Computed values

* Ru/Si-terminated RuSi(110) (CsCl structure) with one Si atom at a depth of 2.1 Å replaced by F: BEEF-vdW on rescaled rev-vdW-DF2 geometries (remark: the same calculation in rev-vdW-DF2 missed its lab check on pure metals) substitution energy of F for Si (F referenced to gas-phase HF minus ½ H2, Si to solid Si) 4.21 eV, ΔE_seg (this site minus the equivalent site at 4.2 Å depth) 0.53 eV
* amorphous SiO2 surface model (OH coverage = 4.1 nm⁻²), band of the O-H stretch of weakly hydrogen-bonded OH bonded to Si (2 modes per cell) at the reacting site before the step O-H* + O-HfCl3* → (O)2HfCl2* + HCl (earlier: HfCl4 binds at O-H and loses Cl as HCl), A_cell = 1.5 nm²: rev-vdW-DF2 (remark: one small patch, and a learned potential made the glass) bond length averaged over the stretching bonds 0.976 Å
* surface reaction Rh(CH2CHCH2)(CO)2_ads → Rh(CO)2_ads + CH2CHCH2_ads over Rh(211): harmonic transition-state theory on r²SCAN+rVV10//rev-vdW-DF2 (remark: the same calculation in rev-vdW-DF2 missed its lab check on barriers; an earlier saddle may be higher; the slab's lower magnetic state isn't used) decadic logarithm of the forward rate coefficient in s⁻¹ at 200 °C 12.2, decadic logarithm of the forward rate coefficient in s⁻¹ at 300 °C 12.4, decadic logarithm of the forward rate coefficient in s⁻¹ at 400 °C 12.5, log10 k_b (s⁻¹ per site, unit coverages) at 300 °C 8.5, log10 of the reactive sticking coefficient at 300 °C 0.0
* RhSi [Pnma], Rh on Si's site: r²SCAN + dilute-defect thermodynamics (remark: not checked against measurements) low-temperature effective formation energy at exact stoichiometry 3.30 eV
* gaseous InMe(nPr)⁻, singlet, anion of: methyl(propyl)indium: ωB97X-D3(BJ) center-to-ligand d_min(In–C) 2.291 Å, maximum centre-to-ligand In–C distance 2.298 Å, bond angle ∠(C–In–C) 94 degrees
* bixbyite In2O3 [Ia-3], Co on In's site, charge 0, spin 2, on the In site with 6 O at a mean 2.18 Å, about S6 symmetry, nucleus: In with 6 O at 2.13 to 2.24 Å, 3.81 Å from the atom with the most spin, mean of 6 alike: HSE Voronoi atomic spin population ρ 0.002 electrons, integrated p spin density inside the atomic PAW sphere 0.001 electrons, integrated d spin density inside the atomic PAW sphere 0.001 electrons
* Sc–Y pair (neutral atoms, isolated), lowest potential curve found, separated-atom asymptote set to zero: scalar-relativistic PBE0 (remark: not checked against measurements) interaction energy at a separation of 1.2 Å 55.62 eV, interaction energy at a separation of 1.3 Å 36.74 eV, interaction energy at a separation of 1.4 Å 24.18 eV, interaction energy at a separation of 1.5 Å 15.73 eV, interaction energy at a separation of 1.6 Å 10.10 eV, interaction energy at a separation of 1.8 Å 3.451 eV
* the gas-phase dissociative ionization e⁻ + InFI → InI⁺ + F + 2 e⁻: CCSD(T)//ωB97X-D3(BJ) (remark: not checked against measurements) thermochemical threshold E_th(0 K) 11.63 eV
* AlH(CH3)2* + TiI4* ⟶ AlH(CH3)2I* + TiI3* step at the Al-terminated γ-TiAl (110) slab: RPBE//rev-vdW-DF2 (remark: may include the slab's own magnetism; an adsorbed state has a lower form, perhaps behind a barrier; close to its periodic image, so may depend on the cell's size; only an estimate, as no saddle converged; the top lies below the separated reactants or products) E_TS − E_IS, with the reactants adsorbed separately as the initial state -0.64 eV
* Cl/Ni(111) with 4.8 Cl atoms nm⁻² adsorbed on the originally clean surface, reaction HCl(g) → Cl(surface) + 1/2 H2(g), A = 0.62 nm² per surface cell: r²SCAN+rVV10 (remark: this method missed its lab check; its electronic state is in doubt) integral reaction energy at this coverage, averaged from zero coverage -1.62 eV
* zincblende BN, F at the N position (FN), q = +1, S = 1/2, n_def = 1 × 10²⁰ cm⁻³, no scattering by free electrons or holes: r²SCAN + T-matrix and Boltzmann transport (remark: this method missed its lab check on dopants that give free carriers; the defect's scattering is probably a little low; leaves out scattering by the defect's spin or reorientation; rough, as an atom is too loosely held to be harmonic) avg. phonon-defect relaxation rate 1/τ_def (f = 3 THz) 19 ns⁻¹, avg. phonon-defect relaxation rate 1/τ_def (f = 4 THz) 4.7 ns⁻¹, avg. phonon-defect relaxation rate 1/τ_def (f = 6 THz) 7.2 ns⁻¹, avg. phonon-defect relaxation rate 1/τ_def (f = 8 THz) 120 ns⁻¹, avg. phonon-defect relaxation rate 1/τ_def (f = 12 THz) 89 ns⁻¹, avg. phonon-defect relaxation rate 1/τ_def (f = 16 THz) 120 ns⁻¹
* amorphous oxide of Ga and Zn in the atomic ratio 1:2, O atom (bonded to 2 Ga and 1 Zn; 3.84 Å from the defect) at an O vacancy (charge +2; the missing O was bonded to 4 Zn; nearest metals Zn at 2.2 Å, Zn at 2.6 Å, Zn at 3.0 Å, Ga at 3.1 Å and Zn at 3.2 Å): r²SCAN (remark: such values missed their lab check; a learned potential made the glass) oxygen-17 quadrupolar coupling C_Q 5.19 MHz, EFG asymmetry parameter η 0.23
* reaction Mo((CH3)3CN)* → Mo(CH3C(CH2)(CH3)N)* + H* on Mo(111): r²SCAN+rVV10//rev-vdW-DF2 (remark: this method puts whole depositions too far uphill) ΔE_rxn (species adsorbed separately) -0.18 eV
* tetragonal (P42/nmc) Hf0.5Zr0.5O2 co-doped with 6.25 at.% Lu and 6.25 at.% Ta (cation basis), fully relaxed Hf14Zr14Lu2Ta2O64 supercell, one special quasi-random structure: DFT-LDA (remark: the same calculation in r2SCAN+rVV10 missed its lab check) energy relative to the polar orthorhombic Pca2_1 phase 33.5 meV per formula unit
* Si(001)-(2×1):H surface with SB steps of the rebonded type, bare only at the reaction site, reaction NH3(g) → NH2* + H* (dissociative adsorption) at the two atoms of the upper terrace's last dimer (bare Si and bare Si), lateral cell area of 4.73 nm²: transition-state theory on rev-vdW-DF2//r²SCAN+rVV10 (remark: r2SCAN+rVV10 missed its lab check on barriers) log₁₀ of the rate of crossing the barrier from the gas, per free site, in s⁻¹, at p = 1 Torr and T = 800 °C 4.6, log₁₀ of the rate of crossing the barrier from the gas, per free site, in s⁻¹, at p = 1 Torr and T = 1000 °C 4.3, lg(k/s⁻¹), adsorbed state → TS, at 400 °C 8.8, lg(k/s⁻¹), adsorbed state → TS, at 600 °C 9.7, lg(k/s⁻¹), adsorbed state → TS, at 800 °C 10.3, lg(k/s⁻¹), adsorbed state → TS, at 1000 °C 10.8
* fcc Cu Σ5 (310)[001] symmetric tilt grain boundary with O segregant, interstitial dopant, areal concentration 2.47×10¹⁸ m⁻²: LAK + Landauer transport (remark: the same calculation in r2SCAN missed its lab check on pure metals' clean boundaries) additional specific resistance due to the solute 0.329 fΩ m², areal resistance 0.486 fΩ m², mean electron reflection probability 35.7 %, Landauer G/A 0.7344 ×10¹⁵ S/m²
* amorphous In-Ga-Zn oxide (In:Ga:Zn = 1:4:1), O atom (bonded to 1 In and 2 Ga at 1.87 to 2.39 Å), defect-free, quenched sample 1: HSE06 on r²SCAN geometries (remark: such values missed their lab check; a learned potential made the glass) oxygen-17 quadrupolar coupling C_Q 5.02 MHz
* clean Ir(111), C atom (in CH3; bonded to 3 H, and to Ir of the surface) of the adsorbed product of the step Pt(MeCp)Me3 → Pt(MeCp)Me2* + Me*, at a coverage of 0.98/nm²: r²SCAN+rVV10 (remark: the product may have lower forms) C-H bond distance 1.09 Å, distance from adsorbate C to the bonded surface Ir atom 2.11 Å, height above the topmost non-hydrogen atom of the adsorbate-free surface 2.2 Å
* amorphous oxide of In and Ga in the atomic ratio 1:5, Ga atom (bonded to 5 O; 3.56 Å from the defect) at an O vacancy holding one H (charge -1; as H on metal; the missing O was bonded to 3 Ga; nearest metals Ga at 2.1 Å, Ga at 2.2 Å, Ga at 2.3 Å, Ga at 3.1 Å and Ga at 3.7 Å): HSE06 on r²SCAN geometries (remark: such values missed their lab check; a learned potential made the glass; metals trap two of the electrons, and in HSE06 such forms are almost never as stable as charge +1; includes a lasting rearrangement of the glass) ⁷¹Ga quadrupolar coupling constant C_Q 20.6 MHz
* gas-phase reaction [SrEt2]2 → 2 SrEt2: a collision-limit estimate on ωB97M(2)//PBE0-D3(BJ) (remark: not checked against measurements) log₁₀ of the upper-bound high-pressure-limit rate coefficient in s⁻¹ at 200 °C -8.2, log₁₀ of the upper-bound high-pressure-limit rate coefficient in s⁻¹ at 300 °C -3.5, log₁₀ of the upper-bound high-pressure-limit rate coefficient in s⁻¹ at 400 °C -0.3
* calcium-doped wurtzite ZnO (8.33% of cation sites), (0001) thin film under 0% biaxial strain, one quasirandom Zn44Ca4O48 supercell: r²SCAN (remark: not checked against measurements) electromechanical coupling coefficient k_t² 11.4 %
* H-covered AlN(10-10) at a coverage of 4.3 H atoms/nm², starting from the clean surface, A = 0.93 nm² per surface cell: r²SCAN+rVV10 surface-modification-induced change in vacuum level relative to the electrostatic potential at the slab center 0.42 eV
* Pca2₁ HfO2 with 6.25% Si on the cation sites, (001) thin film under -3% biaxial strain, one quasirandom Hf30Si2O64 supercell: GGA-PBEsol (remark: not checked against measurements) mean static relative permittivity at constant strain 20.8, out-of-plane static dielectric constant at fixed strain 23.1, ⟨ε_∞⟩ 5.09, ε_aa(0) at fixed strain, a being the long axis 18.4, clamped static relative permittivity along b 20.8, static k value along the polar c axis at fixed strain 23.1
* F⁻ production by DEA to gas-phase BF3(OH2) with BF2(OH2) as the neutral fragment: PBE0-D3(BJ)//ωB97X-D3(BJ) (remark: not checked against measurements) thermochemical threshold E_th(0 K) 3.94 eV